DFT results

According to SOGGA11, CoGaB₂O₆ [R-3] (spins antiparallel between neighbouring (0001) planes) (remark: doubtful: it includes the strain energy of another functional's geometry) has an energy relative to the ferromagnetic start of -799.1 meV per Co atom. At the LDA level, CoAg [R-3m] (spins alternating (11-20) planes) (remark: doubtful: it includes the strain energy of another functional's geometry) shows an energy relative to the ferromagnetic start of 146.9 meV per Co atom. According to optPBE-vdW, CoSeS [Pmn2₁] (spin-paired calculation) (remark: doubtful: it includes the strain energy of another functional's geometry) has an energy relative to the ferromagnetic start of 0.88 meV per Co atom. According to GAM, Sc3HfCo4 [Pmmm] (no spin) (remark: doubtful: it includes the strain energy of another functional's geometry) has an energy relative to the ferromagnetic start of 39.30 meV per Co atom. At the N12 level, Au5Co [Cmmm] (no spin) (remark: doubtful: it includes the strain energy of another functional's geometry) shows an energy relative to the ferromagnetic start of 237.0 meV per Co atom. At the r2SCAN level, Co5Pd2 [Immm] (no spin) (remark: doubtful: it includes the strain energy of another functional's geometry) shows an energy relative to the ferromagnetic start of 602.9 meV per Co atom. At the PBEsol level, CoAl6 [R-3m] (spins alternating (11-20) planes) (remark: doubtful: differences from other cells or methods may come from unequal k-meshes, smearings or other settings) shows an energy relative to the ferromagnetic start of 19.03 meV per Co atom. At the r2SCAN level, Co₄Pd [R-3m] (spin-paired calculation) (remark: doubtful: it includes the strain energy of another functional's geometry) shows an energy relative to the ferromagnetic start of 585.3 meV per Co atom.